Simulation summary

With r2SCAN meta-GGA, we obtain for Na3Tl3OsO8 [C2/m] a me*[010] of 0.65 m₀, an electron effective mass me* at 6° from c of 0.69 m₀ and an effective electron mass at 6° to the a* axis of 1.7 m₀. Calculations on RaCuO2 [Cmcm, no. 63] with r2SCAN meta-GGA yield an effective electron mass in the c direction of 0.94 m₀ and a me*[010] of 23 m₀.